DFT results

Compound	Symmetry	Case	Method	Remark	Result
c-boron nitride	-	Fe substitutional on B, defect charge of +1	HSE	from a small supercell, whose images affect the defect strongly	Fe–N interatomic distance (4 closest N neighbours) 1.73 Å; longitudinal force constant ΦL(Fe–N) for the 4 N atoms nearest to Fe 25.7 eV/Å²
beta-trisilicon tetranitride	No. 176	Fe interstitial, q = +1, spin state 2S = 3	HSE	-	Fe–N interatomic distance (6 closest N neighbours) 2.44 Å; longitudinal force constant ΦL(Fe–N) for the 6 N atoms nearest to Fe 0.2 eV/Å²
wurtzite AlN	P63mc	Fe on Al's site, neutral, 5 unpaired electrons	HSE	-	Fe–N interatomic distance (3 closest N neighbours) 1.95 Å; longitudinal force constant ΦL(Fe–N) for the 3 N atoms nearest to Fe 9.0 eV/Å²; interatomic distance r(Fe–N) to the 4th closest N atom 1.97 Å; k_stretch(Fe–N) for the 4th nearest N 7.7 eV/Å²